Simulation summary

At the r²SCAN level, Cs2AgP2O7 (space group Cc) shows a conduction-band effective mass of 6.30 m0. At the r2SCAN+U level, CuMnFe4O8 (copper manganese iron oxide) (space group F-43m) shows a magnetic polarization J of 1.07 T and a spin polarization at the Fermi level of 100 %. According to r2SCAN+rVV10, C14H26N2O10 (space group P1) has a second-order elastic constant C11 of 48.8 GPa, a second-order elastic constant C12 of 8.7 GPa, a second-order elastic constant C13 of 13.3 GPa, a second-order elastic constant C22 of 20.7 GPa, a second-order elastic constant C23 of 12.6 GPa and a second-order elastic constant C33 of 51.3 GPa. At the r²SCAN level, Ca2MgAu2 intermetallic (space group P4/mbm) shows a second-order elastic constant C11 of 70.1 GPa, a second-order elastic constant C12 of 43.0 GPa, a second-order elastic constant C13 of 44.7 GPa, a second-order elastic constant C33 of 69.7 GPa, a second-order elastic constant C44 of 29.0 GPa and a second-order elastic constant C66 of 26.6 GPa. According to r²SCAN, MnAl5 intermetallic (space group P6_322) has a normalized volume derivative of the magnetic moment, (V/M)(dM/dV) of 1.83 and a bulk modulus of 82.0 GPa. According to r²SCAN, Ca2Ni3PdSn4 (space group P-4m2) has an absorption cross section per unit volume of a small sphere in water from 400 to 700 nm of 28 μm²/μm³ and an absorption cross section per unit volume of a small sphere in water from 700 to 1350 nm of 5.5 μm²/μm³. At the r²SCAN level, PbPuV2O8 (lead plutonium vanadium oxide) (space group C2/m) shows a total magnetic moment per atom of 0.33 μ_B/atom. According to r²SCAN, Zn4B6O12S (space group I-43m) has an average Bader charge of Zn of 1.28 e, an average Bader charge of B of 2.45 e, an average Bader charge of O of -1.57 e and an average Bader charge of S of -0.94 e. At the r²SCAN level, TlSrInF6 (thallium strontium indium fluoride) (space group Imma) shows a m_e*[100] of 0.78 m0, an effective mass of electrons along the crystallographic b axis of 0.98 m0 and an electron effective mass along c of 24 m0. According to r2SCAN+rVV10 shifted to the HSE06 gap, Gd6BCl12 (space group R-3) has a refractive index for 589 nm light polarised normal to the c axis of 2.71 and a refractive index along the c axis at 589 nm of 2.72. According to r²SCAN, Sc6CuAs2 (scandium copper arsenide) (space group P-62m) has a 450 nm reflectance of 34 %, a 550 nm reflectance of 40 %, a 633 nm reflectance of 47 % and a 650 nm reflectance of 48 %. According to r2SCAN+rVV10, SrSnGe2S6 (space group C2/c) has a hole mass along an axis tilted 26° from [101] of 0.71 m0, a hole effective mass along b of 3.2 m0 and a hole mass along an axis tilted 9° from [10−1] of 6.5 m0. According to HSE, (N2H5)(N5) (space group P21/c) has a calculated E_g of 6.74 eV. According to r²SCAN, SrNi2P (space group R-3m) has a magnitude of e²qQ/h at the Ni site of 17.7 MHz, a highest-frequency Ni NQR line of 8.83 MHz, an EFG V_zz (P) of 2.92 ×10²¹ V/m² and an electric field gradient asymmetry η at the phosphorus nucleus of 0.00. At the r²SCAN level, PdGeSb (space group P2_1/c) shows an antimony 5s occupation number per atom of 1.7, a mean energy of the filled antimony 5s states measured from the Fermi level of -9.40 eV, an antimony 5p occupation number per atom of 3.2 and a mean energy of the filled antimony 5p states measured from the Fermi level of -3.17 eV. At the r²SCAN level, Cu2FeSe4 (space group Imma) shows a resistivity–mean free path product along the worst axis of 36.5 ×10⁻¹⁶ Ω m².